| crystal | symmetry | system | theory | remark | result |
|---|---|---|---|---|---|
| CoGa$_2$Zr$_6$ | No. 189 | tantalum-for-zirconium substitution (14-fold site), Ta doping level: 8.33% | DFT-PBEsol | - | density of states within about 0.4 eV of the Fermi level 1.023 states/eV per atom |
| CuHfZr$_2$ | No. 123 | neutral zirconium-on-copper antisite, 32-atom host supercell, chemical potentials taken from the elemental phases | DFT-PBEsol | - | formation energy 1.65 eV |
| Pd$_3$S | No. 63 | antimony-for-palladium substitution (10-fold site), Sb doping level: 8.33% | DFT-HSE06 | - | density of states within about 0.4 eV of the Fermi level 0.355 states/eV per atom |
| AsClMgO$_4$Pb | No. 15 | - | DFT-r2SCAN | - | volume 15.9 Å³/atom |
| HgIn4As4Se | R3m | (11-20) surface, 8.6 Å film | PET-OMAD-S (machine-learned potential) | - | surface energy 0.45 J/m2 |
| HfCoNiIn | F-43m | (110) surface, 8.7 Å film | HSEsol | - | density of states within about 0.2 eV of the Fermi level 0.388 states/eV per atom; spin polarisation near the Fermi level -12.22 %; largest spin moment on one atom 1.667 μB |
| TlSe-type GaInTe$_2$ | No. 140 | tin-for-indium substitution, 1/8 substitution | DFT-r2SCAN | - | lattice constant a 8.561 Å; lattice constant c 6.711 Å; change in volume per atom -0.706 % |
| Pd$_2$Sn$_2$Y | No. 129 | (100)-oriented surface, thickness t = 8.8 Å | DFT-PBEsol | - | density of states within about 0.2 eV of the Fermi level 0.569 states/eV per atom |
| AlAs$_2$In$_3$Sb$_2$ | No. 38 | neutral antimony-on-aluminum antisite, 32-atom host supercell, chemical potentials taken from the elemental phases | DFT-PBEsol | - | formation energy 1.33 eV |
| AlCaOY$_2$ | No. 123 | - | HISS | - | calculated band gap 0.00 eV |
| Br$_2$Cl$_4$Fr$_2$Po | No. 139 | (100)-oriented surface, thickness t = 7.7 Å | DFT-HSE06 | - | calculated smallest direct gap 4.258 eV |
| AgCu$_7$ | No. 139 | (100)-oriented surface, thickness t = 5.5 Å | DFT-PBEsol | - | surface energy 1.68 J/m2 |
| AlPtU | No. 189 | (10$\bar{1}$0)-oriented surface, thickness t = 17.8 Å | DFT-PBEsol | - | mean distance to the nearest neighbour 2.706 Å; distance between the film's outermost nuclei 16.58 Å; shortest distance between two atoms 2.588 Å |
| Ni$_2$Sn | No. 194 | (10$\bar{1}$0)-oriented surface, thickness t = 11.0 Å | DFT-r2SCAN | - | work function 4.75 eV |
| BaGe7P12 | R-3 | Al substituting for Ge (6-fold site), 1 in 14 | optB88-vdW | doubtful: it includes the strain energy of another functional's geometry | substitution energy -0.97 eV |
| SmCo2Si2 | I4/mmm | (101) surface, 3.6 Å film | DFT-PBEsol | - | work function 4.71 eV |
| AlIn$_2$N$_4$Sc | No. 82 | (100)-oriented surface, thickness t = 12.0 Å | DFT-PBEsol | - | surface energy 2.84 J/m2 |
| B20 GaPd | - | (001)-oriented surface, thickness t = 9.8 Å | DFT-PBEsol | - | density of states within about 0.2 eV of the Fermi level 0.305 states/eV per atom |
| GeTiV | No. 139 | (001)-oriented surface, thickness t = 13.8 Å | DFT-r2SCAN | - | density of states within about 0.2 eV of the Fermi level 0.703 states/eV per atom |
| Y5RuCu4 | P4/mmm | - | DFT-r2SCAN | - | volume 20.5 Å³/atom |
| La$_3$S$_8$Y$_5$ | No. 166 | - | BEEF-vdW | - | density of states within about 0.4 eV of the Fermi level 0.541 states/eV per atom |
| PtS$_3$Se$_3$Sn$_2$ | No. 156 | germanium-for-tin substitution (site 2 of 2), 1/8 substitution | rVV10 | - | calculated gap between filled and empty levels 0.000 eV |
| AgAl$_2$CuTa$_2$ | No. 6 | - | DFT-r2SCAN | doubtful: the average over energy may be far from the value at the Fermi level itself, and can even change the other way | density of states within about 0.4 eV of the Fermi level 0.571 states/eV per atom |
| BaCa2Mg2Sn2 | R-3m | (10-11) surface, 13.0 Å film | mBEEF | doubtful: it includes the strain energy of another functional's geometry | surface energy 0.73 J/m2 |
| MgPb$_4$S$_5$ | No. 8 | - | DFT-PBEsol | - | lattice constant a 7.048 Å; lattice constant b 12.19 Å; lattice constant c 16.97 Å |
| BiF$_2$Sr$_2$ | No. 139 | - | SOGGA | doubtful: it includes the strain energy of another functional's geometry | formation energy -2.68 eV/atom |
| AlB2-type ZrB2 | P6/mmm | Rh substituting for Zr, 1 in 8 | DFT (LDA) | - | substitution energy 4.38 eV |
| CFe$_6$Si$_2$ | No. 189 | indium-for-silicon substitution, 1/6 substitution | DFT (LDA) | - | density of states within about 0.4 eV of the Fermi level 0.709 states/eV per atom; spin polarisation near the Fermi level -61.18 %; net spin moment of the cell 36.85 μB; largest spin moment on one atom 2.352 μB |
| AlCaN$_3$Si | No. 4 | (100)-oriented surface, thickness t = 4.9 Å | DFT-PBEsol | - | ionization potential 3.43 eV |
| Al$_3$InP$_2$Sb$_2$ | No. 156 | (11$\bar{2}$0)-oriented surface, thickness t = 10.4 Å | SCAN+rVV10 | doubtful: it includes the strain energy of another functional's geometry | surface energy 0.66 J/m2 |
| C$_2$S$_2$Ti$_3$Zr | No. 156 | neutral vacant zirconium site, 32-atom supercell | r2SCAN+SOC | - | density of states within about 0.4 eV of the Fermi level 0.323 states/eV per atom |
| InSc$_2$Zr | No. 119 | - | SCAN+rVV10 | - | density of states within about 0.2 eV of the Fermi level 1.237 states/eV per atom; mean Fermi velocity 1.856 10⁵ m/s |